Simulation summary

GeIrO4 (P21/c) by r2SCAN → formation energy -1.4 eV/atom
tetragonal V$_{3}$Fe$_{2}$C$_{2}$ (I4/mmm) by PBEsol → formation energy -0.4 eV/atom
tetragonal PdS$_{2}$O$_{7}$ (palladium(II) disulfate) (I4/m) by vdW-DF-cx → net magnetic moment 0.0 μB/atom
CaCd2Cl6 (C2/m) by r2SCAN → bulk modulus 14 GPa
ZnWO3 (Fddd) by r2SCAN+U → density 8.43 g/cm³
LaYSiS5 (P21/c) by r2SCAN+rVV10 → formation energy -1.8 eV/atom
VMoC2 (R-3m) by r2SCAN → volume 10 Å³/atom
orthorhombic CuInAlTe$_{4}$ (C222$_{1}$) by PET-MAD, harmonic, on a structure that the potential relaxed and DFT didn't → lowest optical phonon at Γ (negative if imaginary) by a learned potential 7 cm⁻¹, highest phonon at Γ without the LO shift by a learned potential 343 cm⁻¹, lowest phonon among the waves that double the cell (negative if imaginary) by a learned potential -2 cm⁻¹, top of the phonon spectrum by a learned potential 343 cm⁻¹